Calculated properties

Task: estimate the hybrid DFT (HSE06) result for a (101) slab of TaMoN [P4/nmm, no. 129] (t_film = 8.6 Å).
Answer: calculated bandgap 0.00 eV

Q: What does r2SCAN+SOC give for the neutral V_{As} defect (next to 2 Bi and 4 Sb) in BiSbAs2 [Pm, no. 6] (32-atom supercell)?
A: The density of states within about 0.4 eV of the Fermi energy is 0.224 states/eV per atom.

Q: What does DFT-PBEsol give for a (101) slab of Sc5Zn4Al [P4/mmm, no. 123] (t_film = 6.5 Å)?
A: The density of states within about 0.2 eV of the Fermi energy is 1.086 states/eV per atom.

Task: estimate the SOGGA result for the (100) surface of Ba3Pt7Ga2 [C2/m] (9.2 Å film).
Answer: calculated bandgap 0.00 eV

Q: What does DFT (r2SCAN) give for a (100) slab of Ti2BN [Cmcm, no. 63] (t_film = 6.2 Å)?
A: The work function Φ is 3.73 eV.

Q: What does DFT-PBEsol give for CrAg8 [I4/mmm, no. 139]?
A: The cell volume per atom is 16.5 Å³/atom.

Task: estimate the DFT-PBEsol result for a (11-20) slab of ordered MgSe0.5Te0.5 [R-3m, no. 166] (t_film = 10.0 Å).
Answer: ionization potential 4.67 eV

Q: What does TASK give for the neutral V_{Ir} defect (next to 8 Al and 2 Pt) in Ir2PtCuAl8 [P422, no. 89] (24-atom supercell)?
A: The density of states within about 0.4 eV of the Fermi energy is 0.328 states/eV per atom.

Task: estimate the DFT (LDA) result for the (100) surface of BaBiS2F [P4/nmm] (10.3 Å film).
Answer: E_vac − E_CBM 4.49 eV

Task: estimate the HSEsol result for the Pb_{Si} defect in A15 trivanadium silicide [Pm-3n, no. 223] (25% Pb-doped).
Answer: density of states within about 0.4 eV of the Fermi energy 0.739 states/eV per atom

Q: What does DFT-PBEsol give for a neutral Ni vacancy (site 5 of 7) in Cr2Ni13 [P-1] (30-atom cell, Ni-rich) (remark: doubtful: the cells may be in different spin or electronic states, so their differences needn't come from the stated change)?
A: The E_form is 1.92 eV.

Q: What does rev-vdW-DF2 give for a (010) slab of HfRhAl [Pnma, no. 62] (t_film = 8.5 Å)?
A: The density of states within about 0.2 eV of the Fermi energy is 0.587 states/eV per atom.